As2Te3(100) on RbDyS2(11-20), lattice match 2; r2SCAN+rVV10; separation work: 0.257 J/m²; smallest cross-interface atomic separation: 3.10 Å; interfacial dipole shift: 0.396 eV
Cmce FeSi2(110) on R-3m GeSb2Te4(0001); r2SCAN+rVV10; separation work: 0.731 J/m²; smallest cross-interface atomic separation: 2.56 Å; interfacial dipole shift: 0.474 eV
TaB(111) on Gd2O3(110); r2SCAN+rVV10 (remark: this method failed a lab check: work of separation); separation work: 1.99 J/m²
CuAlS2(101) on Ge(110); r2SCAN+rVV10; separation work: 0.967 J/m²; smallest cross-interface atomic separation: 2.30 Å; interfacial dipole shift: 0.227 eV
Ti(10-10) on Nb3B4(001); r2SCAN+rVV10; separation work: 4.75 J/m²; smallest cross-interface atomic separation: 2.56 Å; contact potential difference (CPD): -0.0810 eV
CaO2(001) on Si(111), lattice match 3; r2SCAN+rVV10; separation work: 5.34 J/m²; smallest cross-interface atomic separation: 1.58 Å; interfacial dipole shift: 0.199 eV
Cu(100) on K2PtS2(001); r2SCAN+rVV10 (remark: this method failed a lab check: work of separation); separation work: 0.518 J/m²
AlP(110) on Cu3NbS4(110); r2SCAN+rVV10; separation work: 0.834 J/m²; smallest cross-interface atomic separation: 2.22 Å; interfacial dipole shift: -1.09 eV
Ag(100) on TiSb2(110); r2SCAN+rVV10; separation work: 1.71 J/m²; smallest cross-interface atomic separation: 2.61 Å; contact potential difference (CPD): -0.502 eV
CuScO2(10-10) on InGaN2(010) [wurtzite (10-10)]; r2SCAN+rVV10; separation work: 1.20 J/m²; smallest cross-interface atomic separation: 2.26 Å; interfacial dipole shift: 0.286 eV
TiSb2(101) on Fe2B(101); r2SCAN+rVV10; separation work: 2.34 J/m²; smallest cross-interface atomic separation: 2.29 Å; contact potential difference (CPD): 0.252 eV
Fm-3m AgBr(100) on Fm-3m BaSe(100); r2SCAN+rVV10; separation work: 0.680 J/m²; smallest cross-interface atomic separation: 2.63 Å; interfacial dipole shift: 2.04 eV